tin ditelluride [P-3m1], (10-11) face, 9.3 Å thick film by PET-OMat-S (machine-learned potential) → surface energy per unit area 0.32 J m⁻²
CrIrGa<sub>2</sub> [Fm-3m], (110) face, 8.5 Å thick film by HSE06 (remark: doubtful: it includes the strain energy of another functional's geometry) → surface energy per unit area 1.10 J m⁻²
beryllium diphosphide [P4<sub>1</sub>2<sub>1</sub>2], (001) face, 17.0 Å thick film by LDA (remark: doubtful: it includes the strain energy of another functional's geometry) → surface energy per unit area 0.96 J m⁻²
CaBi [P6<sub>3</sub>/mmc], (10-10) face, 12.6 Å thick film by r2SCAN+SOC (remark: doubtful: it includes the strain energy of another functional's geometry) → surface energy per unit area 0.55 J m⁻²
CaLaCo<sub>4</sub>P<sub>4</sub> [P4/mmm], (101) face, 10.6 Å thick film by PBEsol → surface energy per unit area 1.42 J m⁻²
HfZr<sub>3</sub>N<sub>2</sub> [Amm2], (010) face, 7.6 Å thick film by r2SCAN+SOC (remark: doubtful: it includes the strain energy of another functional's geometry) → surface energy per unit area 2.21 J m⁻²
LaNbPO [P4/nmm], (100) face, 6.0 Å thick film by SevenNet-l3i5 (machine-learned potential) → surface energy per unit area 1.13 J m⁻²
Au3AgCu2 [P4/mmm], (110) surface, 8.0 Å film by HSE06 (remark: doubtful: it includes the strain energy of another functional's geometry) → surface energy per unit area 1.06 J m⁻²
Ba<sub>2</sub>ThAg<sub>2</sub>Se<sub>5</sub> [C2/m], (010) face, 6.5 Å thick film by r²SCAN → surface energy per unit area 0.75 J m⁻²
TaNb<sub>9</sub> [P4/mmm], (110) face, 4.6 Å thick film by HSE06 (remark: doubtful: it includes the strain energy of another functional's geometry) → surface energy per unit area 2.31 J m⁻²
TiRh<sub>2</sub>Sn [I4/mmm], (100) face, 4.1 Å thick film by r2SCAN+SOC (remark: doubtful: it includes the strain energy of another functional's geometry) → surface energy per unit area 1.90 J m⁻²
Mg3Hf2 [R-3m], (11-20) surface, 6.3 Å film by PET-MAD-S 1.6 (machine-learned potential) → surface energy per unit area 1.37 J m⁻²
VIrGa [P-62m], (10-10) face, 12.4 Å thick film by HISS (remark: doubtful: it includes the strain energy of another functional's geometry) → surface energy per unit area 2.84 J m⁻²
WMoC<sub>2</sub> [Imm2], (100) face, 4.3 Å thick film by PET-MAD-S 1.6 (machine-learned potential) → surface energy per unit area 3.78 J m⁻²
BaMn<sub>3</sub>As<sub>3</sub> [P6<sub>3</sub>/m], (0001) face, 4.1 Å thick film by PBEsol → surface energy per unit area 1.06 J m⁻²
Pb5Sn2Se7 [C2/m], (010) surface, 13.4 Å film by MS0 (remark: doubtful: it includes the strain energy of another functional's geometry) → surface energy per unit area 0.26 J m⁻²
CaMg<sub>3</sub>Cu<sub>3</sub> [P6<sub>3</sub>/m], (0001) face, 4.2 Å thick film by SevenNet-0 (machine-learned potential) → surface energy per unit area 0.65 J m⁻²
La2InGa [Fm-3m], (110) surface, 8.1 Å film by r2SCAN+D3(BJ)-ATM → surface energy per unit area 1.02 J m⁻²
Sc6Sn2O [Fm-3m], (111) surface, 5.1 Å film by PBEsol → surface energy per unit area 1.28 J m⁻²
Ti4Ru5Si [P4/mmm], (110) surface, 8.6 Å film by r²SCAN → surface energy per unit area 2.53 J m⁻²
HfMnIr<sub>2</sub> [Fm-3m], (110) face, 6.7 Å thick film by r²SCAN → surface energy per unit area 2.23 J m⁻²
NaRuBi<sub>2</sub>O<sub>6</sub> [P2<sub>1</sub>/c], (001) face, 12.0 Å thick film by r²SCAN (remark: not the ground state) → surface energy per unit area 0.77 J m⁻²
CuBi<sub>3</sub>O<sub>6</sub> [P2/m], (110) face, 12.6 Å thick film by vdW-DF2 (remark: doubtful: it includes the strain energy of another functional's geometry) → surface energy per unit area 0.71 J m⁻²
TiAu<sub>4</sub> [I4/m], (101) face, 10.1 Å thick film by r²SCAN → surface energy per unit area 1.55 J m⁻²